Simulation summary

| crystal | case | theory | remark | stable charge from the valence band maximum to the conduction band minimum of GaN [e] |
|---|---|---|---|---|
| near-interface H interstitial at Si₃N₄ on GaN(1-100) | on the a-Si₃N₄ side, 4.6 Å from interface 2, bonds: 1 N at charge +1, 1 Si at charge -1 | HSE06 | one site in one model; shallow levels aren't counted | 1 |